Calculated properties

At the r2SCAN+rVV10 level, InMe3 adsorbed on a free sheet of graphene (molecularly adsorbed at 0.77 per nm²) shows a deformation energy of the surface of 0.00 eV, a deformation energy of the adsorbate of 0.02 eV, an interaction energy of the deformed adsorbate and surface of -0.59 eV and a nonlocal dispersion term of the adsorption energy of -0.33 eV. According to HSE, an O dangling bond (backed by one Si) with added H near the interface of SiO2 on Si(001) (d_int = 4.0 Å (in a-SiO2, from interface #1)) (remark: one site in one model; shallow levels aren't counted; a lower structure may be missing) has a stable charge across the gap of Si of 0.00 e. According to r2SCAN on r2SCAN+rVV10 geometries, a C atom (bonded to 3 H and C; one of 2 alike) of intact adsorbed AlMe2(OiPr) on low-cristobalite SiO2 (101) facet carrying trimethylsilyloxy groups at 2.4/nm² and OH at 2.4/nm² (at a coverage of 0.61/nm²) (remark: one of several forms of this termination) has a Bader charge of C (ground state) of 0.01 e, a Bader charge of C (with the core hole, counting its charge) of -1.10 e, an adsorbate's gain of Bader electrons with the core hole (which overstates the charge transfer) of 0.07 and a range of the initial-state C 1s shifts over the like atoms (highest less lowest) of 0.07 eV. At the PBEsol + Boltzmann transport with a constant mean free path level, IrIn3 in P42/mnm (after r2SCAN structural relaxation) (remark: the same calculation in r2SCAN missed its lab check; the mean Hall coefficient's sign depends on the scattering that is assumed) shows an ordinary weak-field Hall coefficient at 295 K (negative if electron-like) (field along a) of 13.4 ×10⁻¹⁰ m³/C, an ordinary weak-field Hall coefficient at 295 K (negative if electron-like) (field along c) of -20.1 ×10⁻¹⁰ m³/C and an ordinary weak-field Hall coefficient at 295 K (negative if electron-like) (averaged over directions) of 2.21 ×10⁻¹⁰ m³/C. At the LDA level, polar orthorhombic (Pca21) HfO2 with La on 6.25% of the cation sites and Ta on 6.25% of the cation sites (stress-free, one quasi-random Hf28La2Ta2O64 cell, uniform polarization reversal through the tetragonal structure) (remark: the same calculation in r2SCAN+rVV10 missed its lab check; real films switch at far lower fields) shows an intrinsic coercive field from the path's steepest slope (forward) of 14.1 MV/cm and an intrinsic coercive field from the path's steepest slope (backward) of 14.8 MV/cm. According to r2SCAN ΔSCF on r2SCAN+rVV10 geometries, a Cl atom (bonded to Mo, and to 2 Ru of the surface) of intact adsorbed MoOCl4 on Ru(0001)-p(2×2)-O (θ = 1/4, hcp sites) (at a coverage of 0.99/nm²) (remark: not checked against measurements; at best metastable, as a reacted form is lower) has a core-level Cl 2p3/2 binding-energy shift (relative to Cl bonded to Mo in gaseous MoOCl4, after adding the adsorbate-free surface's work function) of -1.82 eV, an initial-state part of the Cl 2p3/2 shift (relative to Cl bonded to Mo in gaseous MoOCl4, after adding the adsorbate-free surface's work function) of 0.70 eV and a final-state (screening) part of the Cl 2p3/2 shift (relative to Cl bonded to Mo in gaseous MoOCl4, after adding the adsorbate-free surface's work function) of -2.52 eV. At the ωB97M-V/SMD//B3LYP-D4 level, the third intermediate in the aqueous cleavage of the Hf-O bond of Hf(OH)3-OHf(OH)3 (a cluster model of HfO2) by H2PO4⁻ (3 further explicit waters, etchant at 1 mol/L, a path on which the metal first binds the new group; at this point: with the bond whole and a new group other than water on the metal) shows a Hf-O Wiberg bond order (bond to the leaving group) of 0.39, an intrinsic atomic orbital charge on the central Hf of 1.70 e and an intrinsic atomic orbital charge on the leaving O of -0.81 e. At the harmonic transition-state theory on rev-vdW-DF2 level, the reaction Al(iPr-amd)* → Al* + iPr-amd* on Al/Ni-terminated NiAl(110) (iPr-amd: N,N'-diisopropylacetamidinate) (remark: this method missed its lab check on barriers) shows a log10 of the forward rate constant in s⁻¹ (200 °C) of -10.2, a log10 of the forward rate constant in s⁻¹ (300 °C) of -6.4, a log10 of the forward rate constant in s⁻¹ (400 °C) of -3.8 and a log10 of the backward rate constant in s⁻¹ (300 °C, per site at unit coverages) of 5.8. According to scalar-relativistic ωB97M-V, a pair of neutral V atoms in vacuum (lowest electronic state found, relative to the separated-atom limit) (remark: not checked against measurements) has an interaction energy (1.1 Å apart) of 28.61 eV, an interaction energy (1.2 Å apart) of 15.05 eV, an interaction energy (1.3 Å apart) of 7.240 eV, an interaction energy (1.4 Å apart) of 2.853 eV, an interaction energy (1.5 Å apart) of 0.849 eV and an interaction energy (1.6 Å apart) of 0.019 eV. According to r²SCAN, wurtzite GaN doped with 8.33% Y on the cation sites ((0001) film, biaxial strain ε = 0%, one quasi-random cation arrangement in a Ga44Y4N48 cell) (remark: not checked against measurements) has a lattice constant a of 3.239 Å and a lattice constant c of 5.221 Å. According to r2SCAN with semicore states, an O atom (bonded to 2 In and 2 Zn at 1.95 to 2.23 Å) in a-In–Ga–Zn–O with cation ratio In:Ga:Zn = 2:1:2 (no defects, quench #3) (remark: such values missed their lab check; a learned potential made the glass) has a quadrupole coupling C_Q of ¹⁷O of 1.95 MHz. According to RPBE//rev-vdW-DF2, Ta(HF)(NH)F2* decomposition to Ta(NH)F2* and HF* over the N-terminated (10-11) facet of epsilon-TaN (remark: freeing the products takes more than this barrier; a reactant or product has no intact minimum) has an activation barrier from the adsorbed reactant of 0.23 eV.